Calculated properties

r2SCAN gives an arsenic vacancy in GaAs (net spin 1 μB at charge 0 and 0 μB at charge -1) (remark: one charge is never the lowest (negative U); this method missed its lab check) a charge-state transition level (0/-) referenced to the VBM of 0.48 eV and a charge-state transition level (0/-) under the CBM of 0.48 eV.
HSE06 predicts that As on Si's site in alpha-quartz SiO2 [P3221] (in its lowest form at each charge) (remark: not checked against measurements) has a charge-state transition level (+/-) referenced to the VBM of 4.28 eV, a linear pressure coefficient of ε(+1/-1) − E_VBM of 98 meV/GPa and a pressure coefficient of EC − ε(+1/-1) of 7 meV/GPa.
HSEsol gives an aluminum vacancy in α-Al2O3 (in its lowest form at each charge) (remark: not checked against measurements) a charge-state transition level (-/2-) referenced to the VBM of 1.61 eV, a linear pressure coefficient of ε(-1/-2) − E_VBM of 3 meV/GPa and a pressure coefficient of EC − ε(-1/-2) of 47 meV/GPa.
HSE06 gives O2 at the S site of a free-standing CdI2-type (1T) ZrS2 monolayer (remark: the same atoms are lower as another defect; such values missed their lab check) a charge-state transition level (0/2-) referenced to the VBM of 2.21 eV, a charge-state transition level (0/2-) under the CBM of -0.15 eV and a defect level ε(0/-2) with respect to the vacuum level of -4.90 eV.